First-principles data

formula	case	functional	remark	energy relative to the initial state at s = 0.04 Å [meV per 8-atom cell]	energy relative to the initial state at s = 0.07 Å [meV per 8-atom cell]	energy relative to the initial state at s = 0.11 Å [meV per 8-atom cell]	energy relative to the initial state at s = 0.16 Å [meV per 8-atom cell]	energy relative to the initial state at s = 0.2 Å [meV per 8-atom cell]
an NbOI2-type monolayer of NbOI2	at +4% strain along the halogen-bridged axis with the other axis held, uniform polarization reversal at fixed lattice, s is the path length over all atoms	r2SCAN+rVV10	not checked against measurements	2.3	6.9	9.8	5.3	3.1